Calculated properties

We ran PBEsol on the (10-11) surface of RhCo4 (R-3m) (4.4 Å film) and found that its computed band gap is 0.0 eV.
When a 2D sheet of CGeInV is calculated with r²SCAN, the computed band gap is 0.0 eV.
When a (100)-oriented orthorhombic Al3NbTi2 surface (Cmmm) (9.9 Å thick film) is calculated with HSE06, the computed band gap is 0.0 eV.
When the (100) surface of Ni6GeTe2 (I4mm) (7.4 Å film) is calculated with HSE06, the computed band gap is 0.0 eV.
When a (100)-oriented monoclinic Ag3Ca2In2 surface (C2/m) (10.2 Å thick film) is calculated with LDA, the computed band gap is 0.0 eV.
We ran HSE06 on monoclinic GaInN3Sc (Cc) and found that its computed band gap is 3.0 eV.
We ran r²SCAN on the (100) surface of Zr2TiGeO8 (Imm2) (9.9 Å film) and found that its computed band gap is 2.1 eV.
When MnRuRh2Ga2 (Cm) is calculated with HSE12s, the computed band gap is 0.0 eV.